[TASK] Ge3SiO8 [Cmmm], +1.5% biaxial strain in the (001) plane: theoretical E_g^dir = 3.767 eV
[MACE-MPA-0 (machine-learned potential)] SnSi₃O₈ [Fmm2]: lowest optical phonon frequency at Γ (imaginary shown as negative) = -136.4 cm-1
[DFT (LDA)] TiSnSe₄ [P3m1], (0001)-plane biaxial strain: -1%: energy relative to the unstrained structure = 2.075 meV/atom, ⟨σ_∥⟩ (tension positive) = -1.477 GPa
[DFT-PBEsol] HgMnSSe [Cm], (001)-plane biaxial strain: +4.5%: atomic volume = 25.5 Å^3/atom